Computed values

Calculations on polar orthorhombic Hf0.75Zr0.25O2 (space group 29) with cation-site Mg at 3.12% and compensating O vacancies on 1.56% of the O sublattice (zero pressure, one Hf23Zr8MgO63 SQS) with r²SCAN+rVV10 yield a mean Born effective charge of Mg of 2.26 e, a mean Born effective charge of Hf of 5.19 e, a mean Born effective charge of Zr of 5.26 e and a mean Born effective charge of O of -2.60 e.